| Crystal | Space group | Theory | Difference between the highest and the lowest plasma frequency [eV] |
|---|---|---|---|
| Nd2SbTe3 | P42/nmc | r²SCAN+rVV10 | 5.36 |
| KCu4As2 | R-3m, #166 | r²SCAN+rVV10 | 4.54 |